| compound | symmetry | system | functional | remark | result |
|---|---|---|---|---|---|
| orthorhombic CoRb2Se2 | Ibam | manganese atom occupying a cobalt lattice site, substituted fraction x = 1/6 | r2SCAN+rVV10 | not the ground state | net spin moment of the cell 20 μB; largest spin moment on one atom 4.428 μB |
| trigonal As5Ga6P | P31m | neutral arsenic vacancy (site 1 of 2), 36 atoms per supercell | PBEsol+D3(BJ) | doubtful | net spin moment of the cell 0.174 μB; largest spin moment on one atom 0.015 μB |
| tetragonal Hf5Te4 | I4/m | manganese atom occupying a hafnium lattice site (13-fold site), substituted fraction x = 1/15 | HSE | - | net spin moment of the cell 3.105 μB; largest spin moment on one atom 4.325 μB |
| trigonal Mg2O4Si | P-3m1 | platinum atom occupying a magnesium lattice site (site 2 of 2), doped with 25% platinum | GGA-PBEsol | - | net spin moment of the cell 2 μB; largest spin moment on one atom 1.224 μB |
| monoclinic O3SnTa | C2 | gallium atom occupying a tin lattice site (site 2 of 2), substituted fraction x = 1/6 | HSE | doubtful | net spin moment of the cell 0.250 μB; largest spin moment on one atom 0.031 μB |
| monoclinic B2CuO5Ra | C2 | neutral native copper interstitial, 27 atoms per supercell | PBEsol+SOC | doubtful | net spin moment of the cell 1.984 μB |
| monoclinic Al4GaIn2P7 | Cm | neutral indium vacancy (site 1 of 2), 28 atoms per supercell | GGA-PBEsol | doubtful | net spin moment of the cell 1.034 μB |
| cubic Br6CrCs2In | Fm-3m | neutral bromine vacancy, 30 atoms per supercell | r2SCAN+rVV10 | not the ground state | net spin moment of the cell 10 μB; largest spin moment on one atom 3.668 μB |